Computed values

Crystal; Space group; Case; Theory; Remark; Result
4H-SiC; -; As in an interstitial position, 4H, charge state 0, 1 unpaired electron(s), 1×10²⁰ cm⁻³; r2SCAN + T-matrix and Boltzmann transport; "this method missed its lab check; leaves out scattering by the defect's spin or reorientation"; "κ_lat perpendicular to c at 300 K 146 W/(m K); κ_ph(300 K) along c 133 W/(m K)"
beta-Si3N4; P63/m; Sr on Si's site, charge -2, Sr relaxed off the site, like an interstitial beside a vacancy, no free-carrier scattering, averaged over directions; r2SCAN + T-matrix and Boltzmann transport; "this method missed its lab check on dopants that give free carriers; the defect's scattering is probably a little low; this method makes the pure crystal's conductivity far too high"; "lattice heat conductivity for 1 × 10¹⁷ defects per cubic centimetre at 300 K 204 W/(m K); lattice thermal conductivity at 300 K for a defect concentration of 1 × 10¹⁸ cm⁻³ 194 W/(m K); 300 K lattice thermal conductivity at a defect density of 1E19 cm-3 147 W/(m K); phononic thermal conductivity at 300 K with 1 × 10²⁰ defects per cubic centimeter 62.6 W/(m K)"
bixbyite In2O3; Ia-3; Y on In's site, C2-symmetric In site, charge +2, no free-carrier scattering; PBEsol (partly with r2SCAN force constants) + T-matrix and Boltzmann transport; "the same calculation in r2SCAN missed its lab check on dopants that give free carriers; the defect's scattering is probably a little low"; "lattice heat conductivity for 1 × 10¹⁷ defects per cubic centimetre at 300 K 12.8 W/(m K); lattice thermal conductivity at 300 K for a defect concentration of 1 × 10¹⁸ cm⁻³ 12.8 W/(m K); 300 K lattice thermal conductivity at a defect density of 1E19 cm-3 12.5 W/(m K); phononic thermal conductivity at 300 K with 1 × 10²⁰ defects per cubic centimeter 10.7 W/(m K); lattice thermal conductivity at 300 K for a defect concentration of 1 × 10²¹ cm⁻³ 6.19 W/(m K)"
beta-Ga2O3; -; Ga-site Nb, on the octahedral Ga site, q = +1, 1 unpaired e⁻, free-carrier scattering neglected, N_d = 1×10²⁰ cm⁻³, averaged over directions; HSE06 (partly with r2SCAN force constants) + T-matrix and Boltzmann transport; "the same calculation in r2SCAN missed its lab check on dopants that give free carriers; the defect's scattering is probably a little low; leaves out scattering by the defect's spin or reorientation"; "lattice thermal conductivity κ_L at 300 K for a boundary mean free path of 20 nm 5.31 W/(m K); lattice thermal conductivity κ_L at 300 K for a boundary mean free path of 100 nm 8.37 W/(m K); lattice thermal conductivity κ_L at 300 K for a boundary mean free path of 1000 nm 12.5 W/(m K)"